At the HSE06 level, orthorhombic ordered InP₀.₂As₀.₈(100) [Imm2, orthorhombic] (8.5 Å thick film) shows a calculated electronic band gap of 1.56 eV. According to PBEsol, the (101) surface of ZrMnGe2 [P4/nmm] (10.4 Å film) has a DOS within ~0.2 eV of EF of 0.634 states/eV per atom, a spin polarisation of the electronic states near the Fermi level of -16.29 % and a highest spin magnetic moment among all atomic sites of 2.838 μ_B.